Calculated properties

r²SCAN run on stannite Cu2CdSnSe4 in I-42m finished: 298 K rms displacement ⟨u_c²⟩^(1/2) of selenium atoms = 0.109 Å, √⟨u_⊥c²⟩ of Se at 298 K = 0.110 Å
r²SCAN run on Hf3ZrO8 in I-42m finished: ordinary refractive index = 2.232, n (E ∥ c) = 2.117
r²SCAN+rVV10 run on InBaP in Pnma finished: NN In–P separation = 2.60 Å, NN Ba–P separation = 3.19 Å
r²SCAN run on PtNi3Si4 in P2_1/m finished: mean linear CTE at 300 K = 9.4 ×10⁻⁶ K⁻¹, linear thermal expansivity α averaged over the range 300–1000 K = 10.3 ×10⁻⁶ K⁻¹, mean linear CTE at 300 K (full QHA) = 9.8 ×10⁻⁶ K⁻¹, electronic contribution to the thermal expansion coefficient = 0.1 ×10⁻⁶ K⁻¹, average Gruneisen parameter at 300 K = 1.73, thermal pressure coefficient at 300 K = 5.0 MPa/K